DFT-r2SCAN gives MnGeO [P1] a states at the Fermi level of 0.19 per eV per atom.
DFT-r2SCAN predicts that MoV10 [C2/m] has a calculated band gap of 0.00 eV.
DFT-r2SCAN predicts that AlCo3 [Cmcm] has a states at the Fermi level per eV per atom of its element (Co 3d) of 0.76 and a states at the Fermi level per eV per atom of its element (Al 3p) of 0.21.
DFT-r2SCAN gives Cu2Ge [I4/mmm] a states at the Fermi level of 0.29 per eV per atom.
r²SCAN+U shifted to the HSE06 gap predicts that NaO8S2V [R-3] has an onset of direct absorption at 1 per μm of 3.55 eV, a calculated onset above band gap of 0.14 eV, an onset of direct absorption at 10 per μm of 5.00 eV, a direct absorption at 589 nm of 0.00 per μm and an efficiency of an ideal solar cell 0.5 μm thick by direct absorption of 0.7 %.
DFT-r2SCAN gives AuZn4 [I4/m] an electrons per atom (filled shells, Au 5d) of 9.8, a band centre from the Fermi level (filled shells, Au 5d) of -5.69 eV, an electrons per atom (filled shells, Zn 3d) of 10 and a band centre from the Fermi level (filled shells, Zn 3d) of -8.13 eV.
r²SCAN+rVV10 predicts that C14H16AuS6 [P-1] has a permittivity at 633 nm (ε1) of 4.2 and a permittivity at 633 nm (ε2) of 0.15.
DFT-r2SCAN predicts that Ba2Ga4SnZn3 [P-4m2] has a unscreened plasma energy of free electrons of 4.48 eV, a least unscreened plasma energy over polarisations of 2.81 eV, a lowest plasmon of 11.59 eV, a sunlight absorbed by an opaque piece of 39 %, a daylight through a 10 nm film of 19 % and a width of hyperbolic range of 0.00 eV.